Calculated properties

| Crystal | Case | Method | Remark | net Sc growth per cycle at 200 °C [atoms/nm²] | net Sc growth per cycle at 400 °C [atoms/nm²] |
|---|---|---|---|---|---|
| thermal ALD of ScSi on Sc/Si-terminated ScSi(010) (axes c < a < b) from Sc(acac)3, then SiH3CH3 | doses: 10 Pa for 2 s then 100 Pa for 10 s, with 5 s purges, acac: acetylacetonate | a mean-field microkinetic model on rev-vdW-DF2 (worse than guessing on published processes) | this model missed its lab check; the model has no silicide that is richer in Si; the precursor already loosens a ligand as it lands; the model has no sink for the precursor's carbon, so any that stays limits growth; no growth of ScSi, with solid SiC favoured; that may be false, as this functional puts deposition too far uphill | 0.00 | 0.00 |